Crystal & Symmetry & Theory & Energy of formation [eV/atom] \\
\hline
LiIr2O6 & P321 & DFT-r2SCAN & -1.00 \\